* low-cristobalite SiO₂(101) carrying 4.9 single (Q³) SiOH groups per 100 Å², reaction O-SiH2(NHtBu)* + OH → O-SiH(NHtBu)* + H2O (hydrogen abstraction by a radical; following O-H* + SiH2(NHtBu)2 → O-SiH2(NHtBu)* + tBuNH2; the grafted Si is bonded to one O of the surface), in-plane supercell area of 1.63 nm²: r²SCAN+rVV10 slab HOMO energy vs. vacuum before reaction -6.45 eV, vacuum-referenced LUMO level of the slab prior to the reaction -1.18 eV, highest occupied level of the slab relative to the vacuum level after the reaction and removal of any gaseous product -4.90 eV, lowest unoccupied eigenvalue of the final-state slab (E_vac = 0, any gas-phase product removed) -2.58 eV